1. tetragonal CoNi2Si6 (space group No. 139): r²SCAN formation enthalpy -0.42 eV/atom
2. hexagonal TaW3S8 (space group No. 187): PBE+D3(BJ) electronic density of states near the Fermi level (within about 0.4 eV) 0.174 states/eV per atom